Relaxed structures from a DFT study of these cases:
- a Ga vacancy with added 3 H near the interface of Al2SiO5 on GaN(0001)
- a Ga vacancy near the interface of Al2SiO5 on GaN(0001)

They can include metastable forms and reference structures, such as a clean host or a free molecule. Learned potentials proposed many of the starting structures, and made any amorphous part.

A periodic cell (Al30Ga74H7N75O76Si15), relaxed in r2SCAN:
277
Lattice="11.4785 0 0 -0.4415 11.47 0 0.5053 -0.5656 23.5528" pbc="T T T"
N 3.606 0.928 0.027
N 7.258 8.617 0.021
N 1.014 10.139 0.031
N 0.488 1.666 0.056
N 2.712 3.964 0.078
N 8.101 5.55 0.057
N 10.3 7.849 0.053
N 9.402 10.878 0.067
Ga 8.477 0.728 0.495
Ga 5.402 1.496 0.497
Ga 7.589 3.734 0.543
Ga 3.652 7.543 0.519
Ga 5.865 9.838 0.55
Ga 10.705 3.005 0.648
Ga 4.525 4.509 0.564
Ga 1.438 5.297 0.632
Ga 9.898 6.008 0.607
Ga 6.73 6.833 0.584
Ga 2.836 10.559 0.589
Ga 2.263 2.195 0.69
Ga 0.602 8.336 0.652
Ga 8.956 9.087 0.709
Ga -0.31 11.382 0.715
N 8.49 0.691 2.476
N 5.415 1.449 2.478
N 7.616 3.739 2.507
N 4.536 4.495 2.534
N 6.773 6.819 2.546
N 3.641 7.566 2.515
N 5.864 9.886 2.512
N 2.315 2.197 2.614
N 10.71 2.982 2.591
N 1.454 5.298 2.581
N 9.851 6.04 2.562
N 0.581 8.337 2.583
N 8.969 9.104 2.623
N 2.775 10.622 2.55
N -0.325 11.381 2.631
Ga 5.008 6.297 3.047
Ga 6.733 0.189 3.167
Ga 3.665 0.927 3.203
Ga 8.93 2.469 3.173
Ga 5.853 3.229 3.17
Ga 2.777 3.998 3.203
Ga 11.168 4.77 3.215
Ga 8.073 5.52 3.169
Ga 1.904 7.072 3.231
Ga 10.292 7.819 3.229
Ga 7.177 8.605 3.185
Ga 4.099 9.345 3.174
Ga 1.024 10.117 3.24
Ga 9.371 10.899 3.22
Ga 0.549 1.702 3.251
H 3.858 6.035 4.803
N 6.742 0.182 5.13
N 8.946 2.465 5.132
N 5.865 3.213 5.13
N 8.039 5.516 5.117
N 4.831 6.245 5.067
N 7.149 8.592 5.123
N 4.089 9.385 5.127
N 3.65 0.946 5.163
N 0.556 1.694 5.193
N 2.773 4.004 5.161
N 11.159 4.764 5.157
N 1.9 7.069 5.172
N 10.273 7.827 5.171
N 1.004 10.12 5.185
N 9.377 10.885 5.163
Ga 11.587 -0.093 5.832
Ga 8.503 0.687 5.791
Ga 5.415 1.441 5.795
Ga 2.323 2.221 5.825
Ga 10.711 2.98 5.786
Ga 7.62 3.731 5.772
Ga 1.447 5.282 5.813
Ga 9.825 6.036 5.781
Ga 6.785 6.827 5.836
Ga 0.564 8.338 5.839
Ga 8.927 9.096 5.801
Ga 5.842 9.87 5.794
Ga 2.765 10.637 5.836
Ga 4.549 4.413 5.919
Ga 3.614 7.698 5.942
N 8.515 0.682 7.741
N 10.713 2.974 7.736
N 7.622 3.718 7.748
N 9.857 6.022 7.717
N 6.812 6.823 7.672
N 8.932 9.11 7.747
N 5.834 9.868 7.741
N 11.574 -0.098 7.794
N 5.415 1.439 7.764
N 2.292 2.203 7.79
N 4.501 4.4 7.784
N 1.444 5.279 7.751
N 3.583 7.647 7.772
N 0.546 8.357 7.785
N 2.754 10.648 7.794
Ga 6.743 0.167 8.337
Ga 5.835 3.254 8.298
Ga 11.17 4.761 8.349
Ga 8.036 5.564 8.275
Ga 10.262 7.823 8.346
Ga 7.135 8.539 8.338
Ga 3.638 0.94 8.4
Ga 0.532 1.687 8.388
Ga 8.963 2.459 8.358
Ga 2.776 4.022 8.383
Ga 1.93 7.069 8.39
Ga 4.074 9.308 8.435
Ga 9.364 10.857 8.418
Ga 1.003 10.128 8.454
H 4.816 6.29 9.404
N 8.088 5.568 10.216
N 6.737 0.207 10.264
N 8.978 2.469 10.326
N 11.153 4.753 10.309
N 1.881 7.063 10.34
N 10.3 7.82 10.295
N 7.146 8.566 10.299
N 3.62 0.911 10.387
N 0.508 1.682 10.362
N 2.688 4.008 10.368
N 4.906 6.301 10.433
N 4.07 9.326 10.403
N 9.316 10.852 10.406
N 5.806 3.279 10.504
N 0.975 10.167 10.488
Ga 7.737 3.827 10.823
Ga 9.839 6.057 10.843
Ga 2.279 2.206 10.891
Ga 6.72 6.779 10.851
Ga 0.567 8.326 10.941
Ga 5.854 9.858 10.902
Ga 11.49 -0.073 11.046
Ga 8.457 0.7 10.964
Ga 5.377 1.317 10.955
Ga 10.726 3 10.975
Ga 4.365 4.592 11.037
Ga 1.398 5.321 10.958
Ga 8.907 9.014 10.999
Ga 3.598 7.579 11.131
Ga 2.792 10.584 11.118
H 5.888 3.251 11.538
H 9.02 8.657 12.483
O 6.821 6.386 12.648
O 6.003 10.409 12.598
O 7.58 3.811 12.678
O 9.783 5.67 12.692
O 8.373 1.079 12.834
O 5.47 1.824 12.796
O 2.238 2.091 12.757
O 0.948 8.192 12.763
O 11.099 0.363 12.909
O 11.101 3.154 12.889
O 4.155 4.173 12.909
O 1.174 5.461 12.869
O 3.557 7.087 12.906
O 3.301 10.461 12.888
Al 7.15 2.241 13.423
Al 0.616 1.775 13.518
Al 11.13 4.832 13.487
Al 8.181 5.442 13.494
Al 3.863 2.242 13.611
Al 2.133 6.671 13.795
Al 9.524 0.163 13.886
O 8.126 10.093 14.006
Si 6.44 10.095 14.082
Al 6.332 7.051 14.242
Si 0.54 8.837 14.19
Si 4.267 4.778 14.446
O 1.33 10.219 14.448
Si 2.87 10.804 14.387
O 10.481 8.921 14.479
O 8.108 7.045 14.588
O 5.915 8.659 14.574
O 3.469 0.902 14.66
O 5.554 5.61 14.836
Al 8.823 8.636 14.839
O 8.739 4.487 14.867
O 7.112 2.409 15.085
O 4.089 3.262 15.13
O 2.94 5.522 15.101
O 1.135 7.552 15.09
O 6.469 -0.274 15.159
O 0.784 1.725 15.193
O 11.184 5.246 15.264
O 9.726 0.743 15.465
O 3.55 10.279 15.848
Si 9.75 4.756 16.021
Al 0.088 6.755 16.442
O 8.606 9.219 16.417
Al 1.057 0.815 16.573
Si 6.668 2.445 16.579
Al 5.608 -0.365 16.652
Al 3.613 2.408 16.746
O 5.299 1.531 16.837
O 10.097 3.361 16.833
O 9.684 6.115 16.949
O 0.754 10.572 16.879
Al 9.489 1.37 17.006
O 1.779 3.514 16.951
Al 2.78 5.054 16.966
O 6.607 3.901 17.217
O 2.681 0.979 17.303
O 1.461 6.186 17.42
O 11.147 8.147 17.418
Al 2.653 10.64 17.399
O 7.77 1.607 17.52
Al 11.713 3.242 17.674
O 4.006 3.893 17.747
O 3.892 6.619 17.687
O 6.709 6.79 17.729
Si 8.14 9.704 17.83
O 6.528 10.138 17.755
O 11.306 1.393 17.873
Si 0.384 9.423 17.982
O 9.366 -0.279 18.225
Al 8.429 6.74 18.228
O 2.021 9.059 18.2
O 4.208 10.816 18.218
Al 2.413 7.33 18.448
Si 5.32 6.907 18.519
Al 5.561 4.087 18.593
O 8.437 8.45 18.828
O 11.317 4.116 19.12
Al 5.443 10.073 19.217
O 11.238 10.2 19.216
Al 10.746 0.156 19.251
O 8.826 5.311 19.268
O 4.966 8.312 19.276
Al 7.55 1.732 19.38
O 9.176 2.543 19.42
O 5.382 5.591 19.546
O 6.208 2.82 19.631
Si 9.77 4.09 19.644
O 7.097 0.086 19.957
O 2.081 6.958 20.052
O 10.692 0.904 20.901
O 5.366 10.027 21.078
O 1.758 -0.37 21.291
O 7.685 1.981 21.33
O 1.427 2.567 21.299
O 10.143 3.808 21.271
O 2.345 4.723 21.303
O 9.407 7.305 21.284
O 6.373 7.496 21.33
O 2.944 9.049 21.346
O 8.059 9.866 21.326
O 4.624 2.607 21.409
O 0.253 8.645 21.442
Al 9.453 2.143 21.538
Si 6.255 2.933 21.506
O 6.709 4.478 21.491
Al 5.685 5.876 21.494
O 0.292 6.018 21.462
Si 2.437 6.351 21.494
O 4.069 6.682 21.501
Al 4.622 8.44 21.516
Si 6.771 10.809 21.471
Al 0.477 4.231 21.576
Al 7.95 8.146 21.671
Al 0.844 0.99 21.754
Al 3.063 3.2 21.786
Si 10.891 7.315 21.849
Si 1.537 9.594 21.808
H 4.062 0.365 22.559
H 8.58 4.99 22.59
H 9.912 10.239 22.601
N 7.197 -0.337 23.245
N 9.486 1.936 23.428
N 6.334 2.69 23.406
N 2.329 6.523 23.363
N 11.713 4.169 23.511
N 5.495 5.718 23.526
N 4.646 8.744 23.48

A periodic cell (Al30Ga74H7N75O76Si15, charge +7, net moment 1 μB), relaxed in r2SCAN:
277
Lattice="11.4785 0 0 -0.4415 11.47 0 0.5053 -0.5656 23.5528" pbc="T T T"
N 7.281 8.588 -0.001
N 4.17 9.326 0.009
N 3.627 0.921 0.063
N 0.508 1.67 0.103
N 2.732 3.963 0.109
N 8.117 5.529 0.062
N 10.338 7.835 0.058
N 1.035 10.132 0.061
N 9.429 10.868 0.093
N 4.99 6.268 0.415
Ga 8.511 0.706 0.529
Ga 5.429 1.455 0.506
Ga 7.613 3.719 0.577
Ga 4.518 4.407 0.641
Ga 1.453 5.302 0.635
Ga 9.923 6.007 0.614
Ga 6.819 6.846 0.625
Ga 3.59 7.579 0.555
Ga 5.923 9.828 0.583
Ga 2.834 10.579 0.635
Ga 2.28 2.181 0.711
Ga 10.745 3.004 0.698
Ga 0.617 8.338 0.679
Ga 8.984 9.076 0.7
Ga -0.29 11.377 0.741
N 8.508 0.676 2.514
N 5.433 1.423 2.506
N 7.636 3.728 2.55
N 2.326 2.175 2.648
N 10.73 2.974 2.641
N 4.534 4.453 2.64
N 1.452 5.285 2.603
N 9.865 6.033 2.58
N 6.787 6.809 2.626
N 3.636 7.569 2.596
N 0.592 8.329 2.622
N 8.985 9.092 2.638
N 5.89 9.869 2.556
N 2.787 10.612 2.6
N -0.31 11.367 2.671
Ga 4.987 6.275 2.966
Ga 6.757 0.179 3.19
Ga 3.679 0.917 3.224
Ga 8.954 2.445 3.196
Ga 5.889 3.182 3.174
Ga 2.739 3.97 3.205
Ga 11.169 4.76 3.237
Ga 8.108 5.498 3.178
Ga 1.885 7.047 3.242
Ga 10.303 7.813 3.239
Ga 7.209 8.615 3.207
Ga 4.123 9.361 3.187
Ga 9.388 10.887 3.243
Ga 0.563 1.682 3.277
Ga 1.033 10.108 3.27
N 6.745 0.171 5.171
N 3.663 0.916 5.206
N 0.568 1.678 5.241
N 8.953 2.44 5.17
N 5.877 3.197 5.16
N 2.734 3.961 5.195
N 11.165 4.75 5.2
N 8.095 5.505 5.162
N 4.975 6.286 5.173
N 1.878 7.043 5.216
N 10.293 7.818 5.21
N 7.195 8.614 5.191
N 4.106 9.364 5.185
N 1.019 10.104 5.24
N 9.385 10.881 5.211
Ga 4.503 4.403 5.635
Ga 6.835 6.825 5.645
Ga 3.606 7.622 5.704
Ga 8.5 0.671 5.835
Ga 5.421 1.42 5.813
Ga 2.331 2.167 5.849
Ga 10.716 2.958 5.804
Ga 7.647 3.715 5.768
Ga 1.438 5.254 5.823
Ga 9.859 6.032 5.801
Ga 8.973 9.1 5.821
Ga 5.86 9.879 5.822
Ga 11.592 -0.103 5.852
Ga 0.568 8.331 5.853
Ga 2.774 10.619 5.864
H 5.016 6.237 6.191
N 7.629 3.732 7.731
N 4.583 4.828 7.682
N 6.417 6.71 7.689
N 3.898 7.324 7.732
N 11.575 -0.123 7.835
N 8.473 0.662 7.815
N 5.392 1.532 7.781
N 2.381 2.206 7.842
N 10.718 2.959 7.77
N 1.428 5.259 7.786
N 9.777 6.041 7.764
N 0.641 8.292 7.835
N 8.917 9.032 7.794
N 5.841 9.887 7.798
N 2.8 10.541 7.867
N 4.964 6.287 8.087
Ga 5.852 3.336 8.304
Ga 8.005 5.506 8.327
Ga 0.551 1.682 8.419
Ga 8.961 2.446 8.38
Ga 2.748 4.031 8.426
Ga 11.122 4.742 8.384
Ga 1.95 6.981 8.444
Ga 10.296 7.799 8.419
Ga 7.122 8.582 8.385
Ga 6.687 0.23 8.46
Ga 3.705 0.902 8.507
Ga 4.155 9.275 8.485
Ga 0.988 10.101 8.481
Ga 9.34 10.843 8.464
H 4.968 6.26 9.142
N 5.813 3.413 10.254
N 11.154 4.751 10.343
N 8.036 5.533 10.261
N 7.168 8.483 10.318
N 6.648 0.142 10.411
N 0.518 1.676 10.387
N 8.947 2.472 10.35
N 2.752 3.983 10.382
N 1.972 7.016 10.395
N 10.313 7.787 10.375
N 9.275 10.842 10.449
N 3.676 0.832 10.473
H 5.588 2.444 10.47
N 4.112 9.237 10.463
N 0.891 10.106 10.515
O 4.954 6.23 10.736
Ga 7.629 3.758 10.833
Ga 2.317 2.138 10.915
Ga 9.815 6.022 10.891
Ga 8.4 0.71 10.979
Ga 10.709 2.986 10.998
Ga 1.42 5.256 10.995
Ga 6.799 6.766 10.993
Ga 0.581 8.262 11.006
Ga 5.958 9.755 10.988
Ga 2.673 10.516 11.01
Ga 11.439 -0.054 11.086
Ga 4.446 4.43 11.14
Ga 8.947 9.014 11.11
Ga 3.617 7.553 11.237
Ga 5.233 0.46 11.759
H 8.85 8.712 12.598
O 7.394 3.885 12.675
O 9.657 5.663 12.741
O 6 10.442 12.742
O 3.406 10.777 12.748
O 8.248 1.246 12.824
O 2.184 2.129 12.784
O 6.854 6.604 12.826
O 1.114 8.177 12.815
O 10.976 0.518 12.906
O 5.37 1.879 12.904
O 11.061 3.228 12.903
O 4.053 4.173 12.944
O 1.175 5.541 12.871
O 3.759 7.224 13.118
Al 7.007 2.349 13.449
Al 8.001 5.375 13.435
Al 0.573 1.85 13.536
Al 11.111 4.911 13.475
Al 3.758 2.297 13.667
Al 9.414 0.446 13.86
Al 2.095 6.752 13.882
Al 5.497 7.147 13.915
O 8.23 10.316 14.129
Si 0.551 8.924 14.183
O 1.301 10.366 14.183
Si 6.587 10.064 14.265
Si 2.863 10.861 14.318
O 10.483 9.127 14.36
Si 4.156 4.752 14.491
O 6.125 8.569 14.568
O 3.441 0.938 14.712
O 5.423 5.645 14.784
O 8.378 4.939 15.032
O 7.217 2.42 15.115
O 2.823 5.514 15.065
O 1.04 7.635 15.144
O 0.624 1.713 15.217
O 4.05 3.27 15.17
O 11.058 5.242 15.231
O 6.085 11.075 15.4
Al 9.572 10.06 15.517
O 9.735 0.476 15.639
O 3.413 10.013 15.567
Si 9.608 4.812 15.995
Al 0.881 0.62 16.491
O 9.939 3.282 16.547
O 11.382 10.402 16.547
Si 6.594 2.495 16.557
Al 11.477 6.742 16.552
Al 3.446 2.302 16.712
O 8.656 9.236 16.661
O 5.226 1.604 16.818
O 1.804 3.405 16.784
Al 2.724 4.99 16.968
O 9.691 6.113 16.997
Al 6.216 -0.043 17.057
O 2.545 0.669 17.147
Al 9.421 1.404 17.199
Al 2.966 10.545 17.176
Al 11.651 3.176 17.331
O 6.61 3.908 17.251
O 1.441 6.149 17.389
O 3.86 6.549 17.439
O 7.544 1.388 17.494
O 6.762 6.845 17.609
O 11.152 8.058 17.661
O 11.284 1.403 17.805
O 3.905 3.793 17.765
O 1.999 9.158 17.856
Si 0.324 9.473 17.87
Si 8.268 9.669 18.139
O 6.695 10.166 18.127
O 4.396 10.841 18.113
Si 5.293 6.878 18.212
Al 8.434 6.701 18.256
Al 2.422 7.375 18.312
O 9.433 -0.276 18.416
Al 5.454 4.005 18.549
O 11.248 4.163 18.701
O 9.187 2.527 19.02
O 4.798 8.197 19.025
O 8.484 8.338 19.034
O 0.016 10.385 19.133
Al 5.327 9.83 19.2
Al 10.871 0.245 19.3
O 8.763 5.239 19.265
O 5.34 5.607 19.314
Si 9.823 4.054 19.441
Al 7.584 1.917 19.533
O 6.168 2.924 19.708
O 2.237 6.997 19.953
O 7.333 0.396 20.333
O 10.732 0.986 20.936
O 10.325 3.755 21.04
Al 5.599 6.026 21.008
O 5.462 9.99 20.982
O 6.381 7.545 21.247
O 1.779 -0.348 21.349
O 1.489 2.585 21.337
O 7.863 2.587 21.304
O 2.445 4.729 21.286
O 9.471 7.189 21.318
O 8.126 9.818 21.348
Si 2.415 6.367 21.436
O 0.287 8.656 21.434
O 2.987 9.095 21.369
O 4.646 2.441 21.487
O 0.478 6.062 21.457
Si 6.86 10.781 21.51
Si 6.203 3.018 21.585
Al 0.573 4.223 21.593
O 4.093 6.72 21.591
Al 8.015 8.095 21.602
Al 9.554 2.223 21.663
O 6.204 4.635 21.745
Al 4.624 8.501 21.678
Al 0.888 1.021 21.798
Al 3.133 3.187 21.799
Si 1.559 9.616 21.831
Si 10.959 7.31 21.852
H 4.079 0.375 22.594
H 8.604 5.001 22.593
H 9.936 10.241 22.625
N 7.234 -0.377 23.282
N 2.343 6.526 23.391
N 9.515 1.934 23.5
N 6.367 2.665 23.452
N 11.721 4.166 23.507

A periodic cell (Al30Ga74H7N75O76Si15, charge +7, net moment 1 μB), relaxed in r2SCAN:
277
Lattice="11.4785 0 0 -0.4415 11.47 0 0.5053 -0.5656 23.5528" pbc="T T T"
N 3.638 0.926 0.034
N 1.045 10.135 0.046
N 0.514 1.675 0.079
N 2.742 3.963 0.112
N 8.125 5.539 0.06
N 10.35 7.843 0.059
N 9.438 10.876 0.067
N 5.001 6.272 0.429
Ga 8.519 0.715 0.501
Ga 5.436 1.457 0.491
Ga 3.612 7.591 0.541
Ga 5.938 9.842 0.549
Ga 7.621 3.727 0.562
Ga 4.529 4.409 0.633
Ga 1.464 5.306 0.633
Ga 9.933 6.012 0.601
Ga 6.829 6.856 0.616
Ga 2.847 10.585 0.597
Ga 2.284 2.175 0.682
Ga 10.752 3.01 0.675
Ga 0.627 8.346 0.676
Ga 8.999 9.088 0.684
Ga -0.283 11.385 0.711
N 8.525 0.698 2.487
N 5.44 1.43 2.49
N 7.645 3.752 2.544
N 5.909 9.89 2.515
N 2.324 2.176 2.61
N 10.741 2.997 2.618
N 4.54 4.448 2.633
N 1.459 5.314 2.603
N 9.864 6.054 2.572
N 6.783 6.826 2.623
N 3.658 7.583 2.614
N 0.608 8.34 2.628
N 8.998 9.112 2.619
N 2.797 10.627 2.562
N -0.303 11.384 2.639
Ga 4.992 6.262 2.956
Ga 6.78 0.191 3.149
Ga 4.147 9.397 3.141
Ga 3.678 0.931 3.185
Ga 0.563 1.7 3.249
Ga 8.969 2.468 3.165
Ga 5.904 3.186 3.155
Ga 2.734 3.969 3.156
Ga 11.169 4.781 3.215
Ga 8.107 5.529 3.168
Ga 1.909 7.067 3.244
Ga 10.306 7.83 3.221
Ga 7.218 8.639 3.172
Ga 1.044 10.136 3.231
Ga 9.399 10.909 3.214
N 6.789 0.184 5.124
N 8.973 2.487 5.14
N 2.686 3.95 5.109
N 7.205 8.652 5.143
N 4.145 9.431 5.129
N 3.65 0.94 5.165
N 0.552 1.708 5.208
N 5.902 3.179 5.151
N 11.153 4.794 5.178
N 8.076 5.572 5.163
N 4.983 6.254 5.244
N 10.294 7.851 5.195
N 1.026 10.148 5.197
N 9.397 10.915 5.178
N 1.931 7.081 5.284
Ga 4.44 4.304 5.645
Ga 6.789 6.891 5.633
Ga 3.722 7.677 5.619
Ga 5.425 1.367 5.729
Ga 7.683 3.772 5.709
Ga 11.595 -0.065 5.825
Ga 8.528 0.72 5.798
Ga 2.305 2.183 5.829
Ga 10.726 3.002 5.797
Ga 1.438 5.24 5.766
Ga 9.847 6.068 5.798
Ga 0.561 8.395 5.79
Ga 8.968 9.143 5.788
Ga 5.899 9.912 5.798
Ga 2.781 10.641 5.82
H 4.939 6.051 6.263
N 4.482 4.456 7.587
N 5.404 1.413 7.729
N 7.638 3.807 7.709
N 6.347 6.916 7.694
N 4.051 7.499 7.686
N 11.591 -0.073 7.796
N 8.522 0.744 7.77
N 2.32 2.219 7.81
N 10.729 3.042 7.762
Ga 5.854 3.236 7.82
N 1.466 5.281 7.754
N 9.756 6.075 7.752
N 0.653 8.355 7.791
N 8.94 9.113 7.756
N 5.887 9.936 7.771
N 2.795 10.585 7.808
Ga 2.025 7.052 7.953
N 5.129 6.777 8.245
Ga 6.772 0.252 8.417
Ga 3.637 0.939 8.42
Ga 0.533 1.733 8.414
Ga 8.981 2.526 8.381
Ga 2.822 4.033 8.411
Ga 11.147 4.822 8.406
Ga 7.964 5.594 8.372
Ga 10.287 7.839 8.361
Ga 9.382 10.92 8.437
Ga 7.195 8.743 8.468
Ga 4.183 9.428 8.499
Ga 1.003 10.17 8.47
H 5.35 3.729 9.604
H 2.683 7.189 9.925
N 8.945 2.583 10.345
N 7.979 5.645 10.299
N 10.277 7.867 10.261
N 6.711 0.299 10.377
N 3.597 0.953 10.415
N 0.49 1.776 10.373
N 2.771 4.117 10.389
N 11.19 4.88 10.364
N 7.141 8.632 10.387
N 4.13 9.372 10.411
N 9.305 10.929 10.406
N 5.707 3.426 10.511
N 0.93 10.227 10.463
N 2.074 7.191 10.748
Ga 7.582 3.841 10.824
Ga 2.265 2.298 10.911
Ga 9.812 6.131 10.912
Ga 8.479 0.801 10.992
Ga 5.338 1.52 10.955
Ga 10.709 3.103 11.011
Ga 0.52 8.412 10.954
Ga 8.955 9.1 11.045
Ga 5.868 9.975 11.025
Ga 2.749 10.606 11.041
Ga 11.468 0.026 11.085
Ga 1.461 5.367 11.077
O 4.882 6.471 11.121
Ga 6.712 6.888 11.076
Ga 4.391 4.671 11.306
Ga 3.653 7.962 11.758
H 9.051 8.814 12.541
O 7.456 3.761 12.68
O 9.693 5.631 12.732
O 0.256 7.915 12.66
O 2.867 9.58 12.668
O 5.369 1.746 12.82
O 2.161 2.192 12.756
O 5.713 9.872 12.848
O 10.993 0.507 12.909
O 8.257 1.085 12.854
O 11.078 3.269 12.901
O 6.946 6.529 12.928
O 4.065 4.157 13.021
O 1.321 5.492 12.986
Al 6.998 2.207 13.425
Al 8.075 5.236 13.429
Al 0.565 1.869 13.538
Al 11.174 4.947 13.505
O 3.877 7.197 13.538
Al 3.728 1.902 13.625
O 3.277 0.307 14.033
Al 9.47 0.326 13.962
Al 5.664 6.958 14.136
Si 0.132 8.504 14.132
Si 2.457 10.242 14.148
O 8.102 10.232 14.09
Al 2.292 6.491 14.159
O 0.815 9.972 14.155
Si 6.448 9.959 14.26
Si 4.239 4.468 14.591
O 10.143 8.246 14.736
O 6.671 8.356 14.782
O 5.5 5.394 14.913
O 7.089 2.373 15.091
O 3.994 2.91 15.123
O 8.431 4.886 15.053
O 1.059 7.441 15.051
Al 8.561 8.808 15.093
O 0.789 1.769 15.2
O 11.074 5.234 15.268
O 2.939 5.25 15.259
O 5.882 10.911 15.391
O 3.092 9.679 15.509
O 9.678 0.786 15.577
Si 9.646 4.81 16.049
Al 1.02 0.737 16.516
Al 11.469 6.77 16.535
Si 6.683 2.484 16.598
O 10.01 3.354 16.715
O 8.569 9.355 16.66
O 0.651 10.488 16.729
O 5.308 1.615 16.938
Al 3.539 2.367 16.866
Al 6.1 -0.077 17.041
O 2.741 0.804 17.024
O 9.675 6.142 17.022
O 1.843 3.405 17.06
Al 2.744 4.997 17.093
Al 2.723 10.463 17.051
Al 9.471 1.397 17.159
O 6.753 3.915 17.263
O 1.44 6.174 17.415
O 7.632 1.43 17.527
O 3.875 6.575 17.512
Al 11.671 3.22 17.55
O 6.765 6.875 17.61
O 11.15 8.139 17.564
O 4.062 3.88 17.72
O 11.343 1.404 17.85
Si 0.421 9.461 17.972
O 4.264 10.696 17.953
O 2.062 9.075 18.121
Si 8.229 9.749 18.145
O 6.635 10.243 18.164
Al 8.444 6.74 18.3
Si 5.313 6.901 18.27
O 9.422 -0.23 18.412
Al 2.432 7.353 18.389
Al 5.596 4.059 18.544
O 11.287 4.225 18.909
O 8.468 8.399 19.02
O 9.23 2.577 19.149
O 4.843 8.179 19.144
Al 5.216 9.858 19.168
O 11.375 10.299 19.215
Al 10.86 0.234 19.31
O 8.756 5.293 19.326
O 5.412 5.622 19.348
Al 7.616 1.927 19.513
Si 9.81 4.108 19.553
O 6.197 2.937 19.715
O 2.263 6.939 20.011
O 7.363 0.427 20.34
O 10.738 0.988 20.944
Al 5.625 6.029 21.048
O 5.446 10.03 20.955
O 10.286 3.8 21.154
O 1.797 -0.346 21.332
O 1.496 2.584 21.319
O 7.852 2.59 21.341
O 2.458 4.718 21.327
O 9.488 7.213 21.31
O 6.399 7.553 21.277
O 8.123 9.831 21.345
O 0.313 8.646 21.429
O 3.005 9.094 21.359
O 4.656 2.431 21.482
O 0.482 6.054 21.484
Si 2.441 6.349 21.493
Si 6.855 10.794 21.487
Al 9.545 2.219 21.649
Si 6.213 3.012 21.588
Al 0.574 4.224 21.587
O 4.119 6.71 21.636
Al 8.032 8.113 21.601
Al 4.65 8.503 21.64
Al 0.894 1.019 21.777
Al 3.142 3.174 21.801
O 6.205 4.628 21.772
Si 1.576 9.615 21.812
Si 10.975 7.311 21.851
H 4.1 0.385 22.565
H 8.618 5.004 22.59
H 9.942 10.247 22.599
N 7.238 -0.369 23.265
N 2.357 6.53 23.409
N 9.521 1.939 23.494
N 6.369 2.667 23.462
N 11.74 4.173 23.515
N 7.804 8.03 23.548
N 4.69 8.767 23.54
